Formula & Symmetry & System & Theory & Result \\
\hline
Cr$_{2}$Ta$_{2}$C$_{3}$ & R-3m & - & DFT-r2SCAN & largest atomic moment 1.99 μB; magnetisation 0.00 T; size of the spin polarisation at Fermi level 0.00 %; lead of parallel spins over the best other order -129 meV per magnetic atom \\
WFe2Zn & Fm-3m & - & DFT-r2SCAN & volume 12.9 Å³ per atom \\
Zn$_{6}$Mn$_{4}$Mg$_{2}$K$_{3}$P$_{9}$ & Cm & - & DFT-HSE06 & calculated band gap 1.38 eV \\
SnYON & R3m & - & r2SCAN+rVV10 & energy of formation -1.74 eV per atom \\
PtSr$_{5}$C$_{2}$S$_{2}$ & C2/m & - & DFT-r2SCAN & energy of formation -1.22 eV per atom \\
Au$_{4}$PCl & P-1 & - & r2SCAN+rVV10 & energy of formation -0.15 eV per atom \\
FeCo$_{3}$Cs$_{2}$Te$_{4}$ (100) surface & P1 & - & DFT-r2SCAN & surface energy 0.31 J/m² \\
ZrMoN2 & Pnma & (011) surface & DFT-r2SCAN & surface energy 2.14 J/m² \\